Calculated properties

Within r2SCAN meta-GGA, tetragonal P42/nmc Hf0.5Zr0.5O2 with Ce substituting 6.25% of the cations (Hf15Zr15Ce2O64 SQS supercell, one configuration, matched to the polar phase's (111) plane at +1% biaxial strain, own lowest-energy orientation) (remark: not checked against measurements; the tetragonal cell has distorted in this method) is found to have a shortest edge of the pseudocubic cell of 5.107 Å, a middle edge of the pseudocubic cell of 5.119 Å and a longest edge of the pseudocubic cell of 5.248 Å.
Within HISS, normal Si-Si bond near the interface between Si(001) and Si4O5N2 (depth 1.0 Å in Si (interface 1), 1 O + 3 Si coordination) (remark: one site in one model; one charge is only metastable; the same calculation in HSE06 missed its lab check) is found to have a transition level above valence band of Si (+2/0) of -0.54 eV.
a pair of neutral Sr and Hg atoms in vacuum (zero of energy at infinitely separated atoms, lowest electronic state obtained) was studied in scalar-relativistic CCSD(T) (remark: not checked against measurements), where its interaction energy (1.6 Å apart) equals 26.09 eV, its interaction energy (1.8 Å apart) equals 13.88 eV, its interaction energy (2 Å apart) equals 7.709 eV, its interaction energy (2.2 Å apart) equals 4.483 eV, its interaction energy (2.4 Å apart) equals 2.490 eV and its interaction energy (2.6 Å apart) equals 1.362 eV.
Ag substituting for Si (Ag_Si) in β-Si3N4 (spin magnetic moments of 4 and 3 μB in charge states +1 and 0, respectively) was studied in DD-r2SCAN (remark: the spin is unsure; such barriers missed their lab check, and real ones can be far lower), where its Marcus capture barrier (hole capture at charge 0) equals 0.02 eV.